DFT results

a lone Re ad-atom on Cu(110) was studied in DFT-PBEsol (remark: the same calculation in r2SCAN+rVV10 missed its lab check on barriers; the adatom is metastable, as it's lower once it enters or rearranges the surface; functionals disagree on its spin), where its hopping diffusion barrier in the second easiest direction equals 2.097 eV and its barrier for exchange with a surface atom equals 0.144 eV.
Within DFT-r2SCAN, a Ga atom (bonded to 4 O at 1.85 to 1.91 Å) in amorphous oxide of Ga and Zn in the atomic ratio 5:1 (pristine, quenched model 6) (remark: such values missed their lab check; a learned potential made the glass) is found to have a quadrupole coupling C_Q of ⁷¹Ga of -17.7 MHz and a field-gradient asymmetry η of 0.30.